At the PET-OMAD-S (machine-learned potential) level, LiIrS2 (P-3m1) shows an elastic tensor component C44 of 19.14 GPa, a Poisson's ratio (Voigt–Reuss–Hill average) of 0.292, a longitudinal wave speed cL in a polycrystal of 4.131 km/s, a speed of sound (shear waves, polycrystal) of 2.237 km/s and an elastic Debye temperature θD of 297.7 K.
At the r²SCAN+D3(BJ) level, Te2Se (R3m) (at 1 GPa) shows a wavenumber of the lowest-lying optical phonon at the Brillouin zone centre (negative if imaginary) of 83.54 1/cm, an average lattice thermal conductivity at 300 K of 2.418 W/m-K, a κ_lat ⊥ c at 300 K of 3.006 W/m-K, a c-axis κ_lat at 300 K of 1.242 W/m-K and an isotopically pure lattice thermal conductivity κ_pure at 300 K, averaged over x, y and z of 2.433 W/m-K.
According to r²SCAN, monoclinic Mg3VO4 (P2/c, #13) ((100) plane strained biaxially by -3.6%, remaining dimensions unchanged) has a wavenumber of the lowest-lying optical phonon at the Brillouin zone centre (negative if imaginary) of 208.3 1/cm.
At the LDA level, orthorhombic Ag2CdSiS2Te2 (Fmm2, #42) shows an atomic volume of 25 Å³/atom.